Simulation summary

## O vacancy with added H and OH near the interface of amorphous SiO2 on amorphous InGaZnO4 (model 2), d_int = 5.7 Å (in a-SiO₂, from interface #1)
HISS results
remark: one site in one model; a lower structure may be missing; not checked against measurements
passivation reaction energy (negative if exothermic) exchanging atoms with H2 molecules and O2 molecules (Fermi level at mid-gap of amorphous InGaZnO4): -3.91 eV
passivation reaction energy (negative if exothermic) from H2O (Fermi level at mid-gap of amorphous InGaZnO4): -1.15 eV